At the r2SCAN meta-GGA level, Sr2CaHf2O7 (I4mm) (remark: doubtful: it includes the strain energy of another functional's geometry) shows a ΔEf of -3.58 eV/atom.

At the SevenNet-0 (machine-learned potential) level, CoNi3Si2 (Pmc21) (+4.5% shear strain between [100] and [010]) shows a strain-induced change in total energy of 3.536 meV/atom and a tangential stress of 2.357 GPa.

At the PBE+U level, Na3IrMn2O6 (C2/m) shows a lattice parameter a of 5.499 angstrom, a lattice constant b of 9.452 angstrom, a lattice parameter c of 5.677 angstrom and an angle β between the conventional lattice vectors a and c of 109.2 °.

At the DFT (PBEsol) level, NbMoO5 (Amm2) (+1.2% biaxial strain in the (001) plane) shows a magnetization M of 0.09 μB/atom.